Simulation summary

CdSe (P42/mnm), +3.6% shear strain between [110] and [001]
functional: MACE-MPA-0 (machine-learned potential)
remark: without LO-TO splitting
highest-frequency Γ mode without LO–TO splitting: 178 1/cm

YSbO3 (No. 160)
functional: HSE06 hybrid DFT
calculated energy band gap: 4.79 eV

TiGaAl (No. 187), lattice parameters set to ScGaAl values
functional: HSE06 hybrid DFT
calculated energy band gap: 0.00 eV

SrAuSi (No. 194)
functional: HSE12
calculated energy band gap: 0.00 eV